Simulation summary

Formula, Space group, Case, Method, Density of electronic states g(E) within roughly 0.4 eV on either side of the Fermi level [states/eV per atom]
Ta3V2CN4, "P-6m2, no. 187", "neutral C vacancy (Vac_C), 40 atoms/cell", DFT (PBEsol), 0.374